amorphous In-Ga-Zn oxide (In:Ga:Zn = 1:4:1), O vacancy holding one H (charge +1)
functional: r²SCAN
remark: not checked against measurements; a learned potential made the glass; without the cell's charged background, about 0.2 eV higher per unit of positive charge; with the core hole its sign may differ; some sites include a lasting rearrangement of the glass
site-averaged initial-state chemical shift of the O 1s binding energy (mean for neighbouring O atoms up to 4 Å from the defect, relative to their own defect-free values, 6 defect sites): 0.12 eV
ΔBE(O 1s) (initial state, with defect minus without for the same atoms, mean over O at r ≤ 4 Å from the defect, min over 6 sites): -0.03 eV
initial-state O 1s binding energy shift (averaged over O atoms within 4 Å of the defect, relative to the same atoms in the defect-free structure, maximum of 6 sites): 0.22 eV